DFT results

According to HSE, near-interface Zn_Hf in an a-HfO2/a-In3GaZn2O8 stack (d = 0.1 Å from interface 1 into a-In3GaZn2O8, local coordination 6 × O) (remark: one site in one model; involves a charge at which the stack's own anions bond to each other; this method missed its lab check) has an effective correlation energy U (charge -1) of -0.78 eV. According to r2SCAN on r2SCAN+rVV10 geometries, one N2 molecule in amorphous SiO_x (x = 1.75) in a supercell of composition Si40O70 (at one cell's bottleneck, in a ring of 7 Si and 6 O atoms, centred 2.13 Å from the nearest atom of the undisturbed glass, closest contact N to O 2.56 Å) (remark: not checked against measurements; the glass is a bond-switching model) has a barrier to permeation (highest point of the easiest path through the glass, relative to the free gas) of 1.43 eV and a barrier to diffusion (highest point of the easiest path through the glass, relative to the lowest site) of 1.51 eV. According to DFT-LDA, Ruddlesden-Popper Sr5Ti4O13 with 1 Sn for Ti in 2 formula units (stress-free, space group C2, the ideal Ruddlesden-Popper cell's axes a ≤ b) (remark: not checked against measurements; its symmetry isn't settled) has a lattice constant a of 3.860 Å, a lattice constant b of 3.860 Å, a lattice constant c of 35.750 Å, a volume per formula unit of 266.32 Å³ and a mean bond angle at the anions that join octahedra of 173.0 degrees. At the RPBE on rescaled r2SCAN geometries level, mode I cleavage on (111) in TiC [Fm-3m, cubic] (cleaved between atomic layers 1.25 Å apart, one surface C-terminated and the other Ti-terminated) (remark: not checked against measurements; the clean faces are a reconstruction, which may need heat to form; may be of another magnetic state) shows a relaxed work of separation (both faces together, in the 1×1 cell) of 9.11 J/m².